Calculated properties

crystal, case, method, remark, result
the gas-phase ligand exchange NbCl5 + AlH(CH3)2 → NbHCl4 + Al(CH3)2Cl, -, PW6B95-D3(BJ)//ωB97X-D3(BJ), not checked against measurements, enthalpy change of the reaction at 298 K -67.2 kJ/mol
gas-phase protolysis Ru(C2H5)Cp(CO)2 + CH3OH → Ru(CH3O)Cp(CO)2 + C2H6, -, r2SCAN-D4//ωB97X-D3(BJ), the same calculation in ωB97M-V missed its lab check on transition metals' reaction enthalpies, enthalpy change of the reaction at 298 K -1.4 kJ/mol
gas-phase reaction InMe2Cl + H2O → InMe2(OH) + HCl, -, r2SCAN-D4//PBE0-D3(BJ), not checked against measurements, reaction enthalpy ΔH_r at T = 298 K 93.0 kJ/mol
gas-phase reaction Sr(OMe)2 → SrH(OMe) + HCHO, -, ωB97M-V//PBE0-D3(BJ), not checked against measurements, "reaction enthalpy ΔH_r at T = 298 K 240.0 kJ/mol; ΔG (298 K, 1 bar) 197 kJ/mol; ΔG (500 K, 1 bar) 166 kJ/mol; ΔG (700 K, 1 bar) 134 kJ/mol"
gas-phase reaction AlH(CH3)2 + N2H4 → Al(NH2NH)(CH3)2 + H2, -, r2SCAN-D4//ωB97X-D3(BJ), -, enthalpy change of the reaction at 298 K -98.7 kJ/mol
gas-phase reaction GaEt3 + HF → GaEt2F + C2H6, -, ωB97M-V//PBE0-D3(BJ), -, "reaction enthalpy ΔH_r at T = 298 K -128.1 kJ/mol; ΔG (298 K, 1 bar) -134 kJ/mol; ΔG (500 K, 1 bar) -138 kJ/mol; ΔG (700 K, 1 bar) -142 kJ/mol"
gas-phase reaction Mg(OtBu)2 + NH3 → Mg(NH2)(OtBu) + tBuOH, -, PBE0-D3(BJ), not checked against measurements, reaction enthalpy ΔH_r at T = 298 K 58.1 kJ/mol; ΔS_rxn at 298 K and 1 bar 26 J/(mol K)
gas-phase reaction HfI4 + Si(O)(OSiH3)2 → Hf(OSiI(OSiH3)2)I3, "second reactant: a molecular model of a silanone, which is an Si=O; surface modeled: silica", PW6B95-D3(BJ)//ωB97X-D3(BJ), not checked against measurements, enthalpy change of the reaction at 298 K -291.8 kJ/mol
gas-phase reaction Mo(OMe)6 → MoH(OMe)5 + HCHO, -, r2SCAN-D4//PBE0-D3(BJ), not checked against measurements, reaction enthalpy ΔH_r at T = 298 K 190.4 kJ/mol
the gas-phase silylation Rh(CH2CHCH2)3 + SiH4 → Rh(CH2CHCH2)2(SiH3) + CH3CHCH2, -, ωB97M-V//ωB97X-D3(BJ), not checked against measurements, enthalpy change of the reaction at 298 K -53.3 kJ/mol; Gibbs free energy of reaction at 100 °C and 1 bar -68.9 kJ/mol; Gibbs free energy of reaction at 200 °C and 1 bar -72.9 kJ/mol; Gibbs free energy of reaction at 300 °C and 1 bar -76.8 kJ/mol; Gibbs free energy of reaction at 400 °C and 1 bar -80.7 kJ/mol
gas-phase reaction Mo((CH3)3CN)2(N(CH3)2)2 → Mo(CH3C(CH3)N)((CH3)3CN)(N(CH3)2)2 + CH3, -, ωB97M(2)//PBE0-D3(BJ), not checked against measurements, reaction enthalpy Δ_rH at T = 298 K 289.0 kJ/mol
gas-phase reaction Zr(NHEt)(NMe2)3 → ZrH(NMe2)3 + HN=CHMe, -, PBE0-D3(BJ), not checked against measurements, reaction enthalpy ΔH_r at T = 298 K 188.1 kJ/mol; ΔS_rxn at 298 K and 1 bar 156 J/(mol K)
gas-phase reaction Sc(N(CH3)2)3 → Sc(N(CH3)2)2(CH3N) + CH3, -, ωB97M-V//PBE0-D3(BJ), not checked against measurements, reaction enthalpy Δ_rH at T = 298 K 335.5 kJ/mol
gas-phase reaction W(OtBu)6 + NH3 → W(NH2)(OtBu)5 + tBuOH, -, ωB97M(2)//PBE0-D3(BJ), not checked against measurements, reaction enthalpy ΔH_r at T = 298 K 46.2 kJ/mol
the gas-phase reaction GeMe3(O2CH) → GeHMe3 + CO2, -, ωB97M-V//PBE0-D3(BJ), not checked against measurements, "reaction enthalpy ΔH_r at T = 298 K 44.6 kJ/mol; ΔG (298 K, 1 bar) 4 kJ/mol; ΔG (500 K, 1 bar) -24 kJ/mol; ΔG (700 K, 1 bar) -53 kJ/mol"
gas-phase reaction Zn(N(CH3)2)(C2H5) → Zn(N(CH3)2) + C2H5, -, ωB97M(2)//PBE0-D3(BJ), not checked against measurements, reaction enthalpy Δ_rH at T = 298 K 297.4 kJ/mol